First-principles data

Q: What does LDA give for SrI2 (No. 166)?
A: The formation energy from the elements is -2.07 eV/atom.
When SrI2 (Pbca) is measured, the formation enthalpy is -135.5 kcal/mol, or -1.959 eV/atom (298 K).

Task: estimate the PBEsol result for TaV2Ge6 (No. 21).
Answer: formation energy from the elements -0.27 eV/atom

Task: estimate the rSCAN result for Cd3Al3SbAs2Se3 (Cm) (remark: doubtful: it includes the strain energy of another functional's geometry).
Answer: formation energy from the elements -0.63 eV/atom

Q: What does LDA give for ordered Al1.5Ga0.5NAs (No. 35) (remark: doubtful: it includes the strain energy of another functional's geometry)?
A: The formation energy from the elements is -0.61 eV/atom.

Task: estimate the r2SCAN result for LuCaPO (R-3m).
Answer: formation energy from the elements -2.13 eV/atom

Q: What does vdW-DF2 give for ordered TaSi0.5Ge0.5 (No. 10)?
A: The formation energy from the elements is 0.14 eV/atom.

Task: estimate the vdW-DF-C09 result for ordered Mg0.5Cd0.5O (No. 59) (remark: doubtful: it includes the strain energy of another functional's geometry).
Answer: formation energy from the elements -2.10 eV/atom

Task: estimate the LDA result for Pt7Te (Fm-3m) (remark: doubtful: it includes the strain energy of another functional's geometry).
Answer: formation energy from the elements 0.10 eV/atom

Q: What does HSE06 give for Ni2Ag3 (No. 166) (remark: doubtful)?
A: The formation energy from the elements is 0.14 eV/atom.

Task: estimate the r2SCAN result for Al2SiO (No. 122).
Answer: formation energy from the elements -0.95 eV/atom

Q: What does HSE06 give for MgLaYAl (No. 216)?
A: The formation energy from the elements is -0.36 eV/atom.

Q: What does MACE-MPA-0 (machine-learned potential) give for ordered PbZr0.5Ti0.5O3 (No. 8)?
A: The formation energy from the elements is -2.52 eV/atom.

Q: What does PBEsol give for Li2PbGeTeS2Se (No. 8)?
A: The formation energy from the elements is -0.70 eV/atom.

Task: estimate the r2SCAN result for LiBiH6 (No. 149).
Answer: formation energy from the elements 0.48 eV/atom

Task: estimate the r²SCAN+D3(BJ) result for GaAsO4 (No. 141).
Answer: formation energy from the elements -1.50 eV/atom
When GaAsO4 (P3121) is measured, the formation enthalpy is -240.6 kcal/mol (298 K).

Task: estimate the RPA@r²SCAN result for Be5Co (No. 216).
Answer: formation energy from the elements -0.15 eV/atom

Q: What does PBEsol give for CaGa2S2Se2 (Cccm)?
A: The formation energy from the elements is -1.07 eV/atom.

Task: estimate the SevenNet-0 (machine-learned potential) result for Cu5SnSi (No. 123).
Answer: formation energy from the elements 0.01 eV/atom

Task: estimate the PBEsol result for BeZn5S4Te2 (No. 8).
Answer: formation energy from the elements -0.63 eV/atom

Task: estimate the HSE06 result for Ti3Mn (Immm).
Answer: formation energy from the elements 0.19 eV/atom

Task: estimate the PBEsol result for GaAl3As2Bi2 (P3m1).
Answer: formation energy from the elements -0.07 eV/atom

Task: estimate the PET-MAD-S 1.6 (machine-learned potential) result for HfZr4WN6 (No. 156).
Answer: formation energy from the elements -1.63 eV/atom

Q: What does PBEsol give for Ti2TaWC4 (P2/m)?
A: The formation energy from the elements is -0.69 eV/atom.

Q: What does PBEsol give for YLuPBiO8 (No. 119)?
A: The formation energy from the elements is -2.45 eV/atom.

Q: What does rMS-RPBEl give for TiSnPt2Se8 (No. 10) (remark: doubtful: it includes the strain energy of another functional's geometry)?
A: The formation energy from the elements is -0.45 eV/atom.

Q: What does PET-OMat-S+D3(BJ) (machine-learned potential) give for Mg2Cd2Se2TeS (P1)?
A: The formation energy from the elements is -0.85 eV/atom.

Task: estimate the rMS-RPBEl result for ordered Cd0.25Hg0.5Zn0.25Te0.5S0.5 (No. 8) (remark: doubtful: it includes the strain energy of another functional's geometry).
Answer: formation energy from the elements -0.27 eV/atom

Q: What does r²SCAN+SOC give for Mg2Sc3Cu (No. 123) (remark: doubtful: it includes the strain energy of another functional's geometry)?
A: The formation energy from the elements is -0.12 eV/atom.

Task: estimate the PET-OMat-S (machine-learned potential) result for Fe3GeAl2 (No. 123).
Answer: formation energy from the elements -0.24 eV/atom

Q: What does vdW-DF2 give for HgSiF6 (No. 148)?
A: The formation energy from the elements is -2.56 eV/atom.

Q: What does r2SCAN give for NbRuFe4 (No. 216)?
A: The formation energy from the elements is -0.03 eV/atom.

Task: estimate the rVV10 result for ZrTiV2S8 (C2/m).
Answer: formation energy from the elements -1.23 eV/atom